1. fourfold vacancy beside La in HfO2 at Δμ(O) = −1 eV: VASP (PBEsol, Makov-Payne) trap depth Et for the first electron 1.51 eV, first-electron lattice relaxation energy E_rel 0.984 eV